First-principles data

Compound; Symmetry; System; Method; Remark; M_tot per cell [μB]; Largest on-site spin moment [μB]
InGa4Al3N8; Pm; neutral Ga vacancy (site 4 of 4), 64-atom cell; r²SCAN; -; 3; 0.639
NiB2SiO6; R-3; substitutional bismuth impurity at the nickel site, sublattice concentration 1/7; GGA-PBEsol; -; 11; 1.538
MoWS2Te2; R3m; substitutional bismuth impurity at the sulfur site (next to 3 Mo), sublattice concentration 1/8; rVV10; doubtful: the moment doesn't fit the electron count, so bands are partly filled on this k-mesh; 0.555; 0.074
chromium diarsenide (CrAs2); Pnn2; substitutional selenium impurity at the arsenic site, sublattice concentration 1/24; LDA; doubtful; 0.045; 2.839